[r2SCAN+rVV10] non-crystalline Si–Al–Ca–O (20.1 at.% Si, 11.2 at.% Al, 5.9 at.% Ca and 62.8 at.% O) (remark: a learned potential made the glass): ρ = 2.575 g/cm3, E-modulus = 72.505 GPa, mean cation coordination number = 4.405, average bond distance = 1.851 Å, ΔEf = -3.112 eV/atom
[r2SCAN+rVV10] non-crystalline Si–Ba–O–N (34.2 at.% Si, 1.8 at.% Ba, 51.9 at.% O and 12.2 at.% N) (remark: a learned potential made the glass): average BEC of Ba = 2.61 e, average BEC of N = -1.98 e, average BEC of O = -1.70 e, average BEC of Si = 3.14 e
[r2SCAN+rVV10] amorphous Si48Al40Ca12 oxynitride with 11% N (remark: a learned potential made the glass): ρ = 2.754 g/cm3, E-modulus = 104.362 GPa, mean cation coordination number = 4.361, average bond distance = 1.837 Å, ΔEf = -2.875 eV/atom
[r2SCAN+rVV10] non-crystalline AsPSe (atomic ratio As:P:Se = 16:5:79) (remark: a learned potential made the glass; this method failed its lab check; its conductivities tend to be low): κAF at 300 K = 0.135 W m⁻¹ K⁻¹, heat diffusivity at 300 K = 0.103 mm²/s
[r2SCAN+rVV10] non-crystalline Hf–Sc–O (25.8 at.% Hf, 9.1 at.% Sc and 65.2 at.% O) (remark: a learned potential made the glass; this method failed its lab check; its conductivities tend to be low): thermal conductivity at 600 K from Allen-Feldman theory = 1.01 W m⁻¹ K⁻¹
[r2SCAN+rVV10] amorphous As45S55 (remark: a learned potential made the glass): harmonic specific heat at 500 K = 0.468 kJ/(kg K), harmonic specific heat at 600 K = 0.474 kJ/(kg K)
[r2SCAN+rVV10] non-crystalline GeAsTe (atomic ratio Ge:As:Te = 35:31:34) (remark: a learned potential made the glass): harmonic specific heat at 500 K = 0.267 kJ/(kg K), harmonic specific heat at 600 K = 0.268 kJ/(kg K)
[r2SCAN+rVV10] non-crystalline Si–Zr–O–N (27.8 at.% Si, 7.8 at.% Zr, 50.9 at.% O and 13.5 at.% N) (remark: a learned potential made the glass; this method failed its lab check; its conductivities tend to be low): thermal conductivity at 100 K from Allen-Feldman theory = 0.400 W m⁻¹ K⁻¹, thermal conductivity at 150 K from Allen-Feldman theory = 0.569 W m⁻¹ K⁻¹, thermal conductivity at 200 K from Allen-Feldman theory = 0.691 W m⁻¹ K⁻¹, thermal conductivity at 250 K from Allen-Feldman theory = 0.782 W m⁻¹ K⁻¹, thermal conductivity at 400 K from Allen-Feldman theory = 0.946 W m⁻¹ K⁻¹, thermal conductivity at 500 K from Allen-Feldman theory = 1.01 W m⁻¹ K⁻¹